{"formula": "rock-salt SnTe", "sg": "Fm-3m", "case": "dilute Co solute", "xc": "r²SCAN+rVV10", "remark": "it replaces Sn", "heat of solution at saturation [eV]": 1.23, "change of volume [Å³ per solute atom]": -18.8, "solute moment [μB]": 2.2}
{"formula": "Bi2O2(SO4)", "sg": "C2/c", "case": "Ni on Bi's site, in the growth that favours it most", "xc": "r²SCAN with HSE06 band edges", "remark": "further charges may be stable", "formation energy with Fermi level in mid gap [eV]": 1.17}